Calculated properties

PET-OMat-S (machine-learned potential) predicts that Lu2NiSi3 in P-6m2, no. 187 has a lowest optical phonon at the zone centre (negative if imaginary) of 90.83 cm⁻¹.
MACE-MPA-0 (machine-learned potential) predicts that NaGdGa6 in P4/mmm, no. 123 has a lowest optical phonon at the zone centre (negative if imaginary) of 35.09 cm⁻¹.
GFN1-xTB (tight binding) gives SiGe in P3m1, no. 156 (at 3 GPa) a lowest optical phonon at the zone centre (negative if imaginary) of 51.94 cm⁻¹.
PBE+D3(BJ) predicts that 2H-tungsten diselenide (at 3 GPa) has a lowest optical phonon at the zone centre (negative if imaginary) of 34.38 cm⁻¹ and a mean electronic relative permittivity of 13.90.
PET-OMat-S (machine-learned potential) predicts that Y3Al4N7 in C2/m, no. 12 has a lowest optical phonon at the zone centre (negative if imaginary) of 84.56 cm⁻¹.
vdW-DF-cx gives ScAu2 in P6/mmm, no. 191 (at 3 GPa) a lowest optical phonon at the zone centre (negative if imaginary) of -25.07 cm⁻¹.
SevenNet-0 (machine-learned potential) gives CrMoN2 in Pmm2, no. 25 a lowest optical phonon at the zone centre (negative if imaginary) of 126.7 cm⁻¹.
DFT-PBEsol gives Zn3InAlO6 in R3m (+2% uniaxial strain along [0001]) a lowest optical phonon at the zone centre (negative if imaginary) of 54.87 cm⁻¹.